HSE06 predicts that a C dangling bond (backed by three C, a C on a Si site of the top layer) with added SH near the interface of SiO2 on the polar faces of 4H-SiC (model 4) (1.1 Å into the 4H-SiC from interface 1, the Si face, (0001), of 4H-SiC against SiO2) (remark: one site in one model; one charge is only metastable; a lower structure may be missing; its depth differs with its charge; this method missed its lab check) has a transition level above valence band of 4H-SiC (+1/0) of -0.12 eV.